Calculated properties

BaSrCuAsO (space group Pm) / DD-r2SCANH / calculated band gap E_g: 1.4 eV
SnGe4SSe4 (space group R3m, #160), (11-20)-oriented surface, t_film = 3.9 Å / hybrid DFT (HSE06) / EA: 3.7 eV